Computed values

Calculations on the band of the rock of CH3 bonded to In (the highest in wavenumber of 3 such; one mode per cell) at the reacting site after the step InMe3 → InMe2* + Me* on bare (111)-oriented Rh (1.0 nm² per periodic cell) with DFT (PBEsol) (remark: such values missed their lab check in r2SCAN+rVV10; the product may have lower forms) yield a harmonic vibrational frequency of 691 cm^-1.
With r2SCAN meta-GGA, we obtain for the (C_Al + Cl_O) complex in corundum (Al₂O₃) (charge 0, C1 symmetry, local vibrational mode: the highest of 2) (remark: its lab check passed, but had no case like this) a harmonic frequency of 1087 cm^-1, an ω_harm (¹²C → ¹³C at the defect's C) of 1060 cm^-1 and a harmonic vibrational frequency with ¹⁸O substituted for ¹⁶O at an O site 1.38 Å from the defect C atom of 1072 cm^-1.
With RPBE at r²SCAN's lattice, we obtain for the (Cd_Ga + N_P) complex in GaP (charge -1, C3v symmetry, local vibrational mode: the 2nd highest of 2) an ω_harm (64-site cell, 1 k-point) of 443 cm^-1.
Calculations on the band of the symmetric O-C stretch of CH bonded to two O (mixed with the bend of CH bonded to two O; one mode per cell) at the reacting site after the step O-HfCl3* + HCOOH → O-HfCl2(O2CH)* + HCl (earlier: HfCl4 binds at O-H and loses Cl as HCl) on α-cristobalite SiO2(101) with 4.9 single silanols per nm² (1.6 nm² cell) with DFT (PBEsol) (remark: such values missed their lab check in r2SCAN+rVV10; another conformer than in r2SCAN+rVV10; the product may have lower forms) yield a harmonic vibrational frequency of 1354 cm^-1.
Calculations on the band of the rock of CH3 bonded to C (mixed with the rock of CH2 bonded to C and N; the lower in wavenumber of 2 such; one mode per cell) at the reacting site before the step N-Hf(NH2)(NEtMe)2* + NH3 → N-Hf(NH2)2(NEtMe)* + HNEtMe (earlier: Hf(NEtMe)4 binds at N-H and loses NEtMe as HNEtMe, then NH3 replaces the grafted group's NEtMe with NH2, releasing HNEtMe) on β-Si3N4(0001) with 6.0 NH2 and 6.0 NH per nm² (1.5 nm² cell) with DFT (PBEsol) (remark: such values missed their lab check in r2SCAN+rVV10) yield a harmonic vibrational frequency of 764 cm^-1.
With r²SCAN+rVV10, we obtain for the band of the bend of SiH bonded to three Si (4 modes per cell) at the reacting site before the step Br* + H* → HBr(g) (at two bonded surface atoms (Ge-Br and Ge-H)) on otherwise H-covered Si(110) (1.3 nm² cell) an intensity-weighted mean harmonic frequency of 622 cm^-1 and a harmonic wavenumber with deuterium substituted for hydrogen of 465 cm^-1.
With r2SCAN meta-GGA, we obtain for the (Bi_Ge + Si_Ge) complex in Ge (at the measured lattice, charge +1, C3v symmetry, local vibrational mode: the 2nd highest of 2, mainly a stretch of Bi-Si) a harmonic frequency of 344 cm^-1, an ω_harm (64-site cell, 1 k-point) of 335 cm^-1 and a harmonic vibrational frequency with silicon-30 substituted for the defect's silicon-28 atom of 334 cm^-1.
With r²SCAN+rVV10, we obtain for the band of the O-H stretch of hydrogen-bonded OH bonded to two Hf (the lower in wavenumber of 2 such; one mode per cell) at the reacting site after the step O-H* + SiCl4 → O-SiCl3* + HCl on hydroxylated monoclinic HfO₂(1̄11) with terminal and bridging OH densities of 2.3 and 2.3 nm⁻² respectively (1.3 nm² per periodic cell) (remark: such values missed their lab check in r2SCAN+rVV10; the product may have lower forms) a harmonic vibrational frequency of 3240 cm^-1 and a harmonic wavenumber with deuterium substituted for hydrogen of 2362 cm^-1.
Calculations on Ga on Zr's site next to Si on Zr's site in monoclinic ZrO2 (space group P21/c) (charge -1, C1 symmetry, local vibrational mode: the 2nd highest of 3) with PBEsol at r²SCAN's lattice (remark: its lab check passed, but had no case like this) yield a harmonic frequency of 839 cm^-1.
With r2SCAN meta-GGA, we obtain for the (Si_Ga + v_Ga) complex in GaN (charge -1, C1 symmetry, local vibrational mode: the 2nd highest of 6 found about its light atoms, mostly of atoms other than the defect's Si) (remark: the defect has a further local mode, which wasn't calculated; may lie within the host's longitudinal optical band) a harmonic frequency of 761 cm^-1 and a harmonic vibrational frequency with silicon-30 substituted for the defect's silicon-28 atom of 759 cm^-1.
With r2SCAN meta-GGA, we obtain for the (v_N + Hᵢ) complex in AlN (charge -1, C1 but nearly Cs symmetry, local vibrational mode: the 2nd highest of 3) a harmonic frequency of 1301 cm^-1 and a harmonic frequency with the defect's H replaced by D of 970 cm^-1.
With r²SCAN+rVV10, we obtain for the band of the antisymmetric Si-O stretch of O bonded to Ga and Si (mixed with the Ga-O stretch of O bonded to Ga and Si; one mode per cell) at the reacting site after the step O-H* + O-SiH2(NHtBu)* → (O)2SiH2* + tBuNH2 (earlier: SiH2(NHtBu)2 binds at O-H and loses NHtBu as tBuNH2) on a-InGaZnO₄ (6.9 OH/nm²) (1.2 nm² per periodic cell) (remark: such values missed their lab check in r2SCAN+rVV10; one small patch, and a learned potential made the glass; the product may have lower forms) a harmonic vibrational frequency of 979 cm^-1 and a harmonic wavenumber with deuterium substituted for hydrogen of 968 cm^-1.